Calculated properties

| Formula | Symmetry | Method | low-frequency dielectric constant | expt. |
|---|---|---|---|---|
| MgMn<sub>2</sub>Si<sub>4</sub>O<sub>12</sub> | C2 | r²SCAN+U and HSE06 | 7.8 | - |
| Ba<sub>5</sub>Ru<sub>2</sub>O<sub>10</sub> | C222<sub>1</sub> | r²SCAN and HSE06 | 20.9 | - |
| Ca2SiB2O7 | P-421m | DFT-r2SCAN | 8.8 | - |
| cubic CdO<sub>2</sub> | - | DFT-r2SCAN | 9.2 | - |
| PtVO<sub>4</sub> | I4<sub>1</sub>md | r²SCAN and HSE06 | 25.5 | - |
| ordered RuAs<sub>0.5</sub>P<sub>1.5</sub> | Pm | DFT-r2SCAN | 29.5 | - |
| Ca<sub>3</sub>MoN<sub>3</sub> | Cmcm | r²SCAN+U and PBEsol+U | 20.5 | - |
| Ba<sub>7</sub>Ti<sub>2</sub>Nb<sub>4</sub>O<sub>21</sub> | R-3m | DFT-r2SCAN | 49.7 | - |
| Ag2In2SiS6 | Cc | DFT-r2SCAN | 9.9 | - |
| Cu2ZnSnS4 | Pmn21 | DFT-r2SCAN | 11.1 | - |
| CuInCr4S8 | F-43m | r²SCAN and PBEsol+U | 13.0 | - |
| HP-Bi<sub>2</sub>O<sub>3</sub> | P31c | DFT-r2SCAN | 39.1 | Bi2O3 (P21/c): static permittivity 18.2 (298 K, at 2 MHz) |